Simulation summary

Crystal, Space group, System, Method, Remark, Result, measured
TiNbAl4, Amm2, "(010) surface, 7.8 Å film", DFT (PBE), -, workfunction 4.25 eV, -
Al₆CuPt₂(100) slab, "I4/mmm, #139", 8.3 Å thick film, SevenNet-0 (machine-learned potential), -, surface energy per unit area 1.06 J m-2, -
MgZnO2, R-3m, "(10-10) surface, 3.5 Å film", HSE06+D3(BJ), -, ionization energy 6.39 eV, -
ordered MoSe₁.₂₅S₀.₇₅, "Cm, #8", "neutral vacancy on the Se sublattice (site 2 of 5), 24-atom supercell", HSE06@PBE, -, calculated largest gap near E_F 0.813 eV; calculated E_LUMO − E_HOMO 0.813 eV, -
tetragonal silver indium selenide, -, -, r2SCAN meta-GGA, -, calculated largest gap near E_F 0.373 eV; calculated E_LUMO − E_HOMO 0.373 eV, "band gap 1.24 eV (chalcopyrite, direct)"
cotunnite-type calcium fluoride(010) slab, -, 5.3 Å thick film, r2SCAN meta-GGA, -, surface energy per unit area 0.74 J m-2, CaF2 (Fm-3m): surface energy 0.45 J/m² (experimental)
ilmenite-type zinc metagermanate(112̄0) slab, -, 10.0 Å thick film, DFT (PBEsol), "doubtful: the cells may differ in a second way, such as a distortion that only some of them made, so their differences needn't come from the stated change", surface energy per unit area 1.27 J m-2, -
ordered Pt₂Ge₀.₅Si₀.₅, "C2/m, #12", -, revPBE, -, electronic density of states near the Fermi level (within about 0.4 eV) 0.278 states/eV per atom, -
In₂GaP₂Bi, "P3m1, #156", -, vdW-DF-cx, -, electronic density of states near the Fermi level (within about 0.4 eV) 0.058 states/eV per atom, -
molybdenum, "R3̄m, #166", -, DFT (PBE), -, lattice parameter a 4.473 Å; unit cell dimension c 2.738 Å; mass density 10.08 g cm⁻³; ⟨d_NN⟩ 2.738 Å; mean nearest-neighbour (NN) distance of molybdenum for a coordination number of 8 2.739 Å, "Mo (cubic, Im-3m): density 10.2 g/cm³"
Zr2PtZn, P4mm, "(110) surface, 4.7 Å film", DFT (PBE), -, workfunction 4.05 eV, -
Ta3CN2, Imm2, "(010) surface, 4.5 Å film", PET-OMAD-S (machine-learned potential), -, surface energy per unit area 3.39 J m-2, -
ordered Ge₀.₅Si₀.₅O₂(100) slab, "Pmn2₁, #31", 8.4 Å thick film, DFT (PBEsol), -, electron affinity (EA) 5.82 eV, -
Ga5AlN4As2, P3m1, "neutral As vacancy (next to 3 Al and 1 Ga), 36-atom cell", r2SCAN meta-GGA, doubtful, net magnetic moment of the simulation cell (spin only) 0.125 μ_B; maximum spin magnetic moment on a single atom 0.022 μ_B, -
Cd2ZnS2Se, Imm2, "(010) surface, 8.3 Å film", PW91, -, electron affinity (EA) 4.35 eV, -
Sn₃Si₅GeC₉, "P31m, #157", -, TPSS, -, effective mass of electrons 0.30 m_e, -